Simulation summary

Formula  System  Theory  Remark  Average length of the O–Hf bonds anchoring the molecules to the surface [Å]  Mean net Bader charge of the largest adsorbed fragment per molecule [e]  Change in cell dipole moment relative to the uninhibited surface, positive with the positive end outward [e Å]
amorphous HfO<sub>2</sub> with 6.7×10¹⁴ OH/cm²  inhibitor layer of butyltrihydroxysilane (bound by Si(nBu)(OH)3 + OH* → SiC4H11O3* + H2O), 1.19 nm² surface unit cell, packing density 0.8 molecules/nm²  r²SCAN+rVV10  one patch of a glass that a learned potential made; sensitive to the site; some protons have moved  2.01  -1.40  -0.37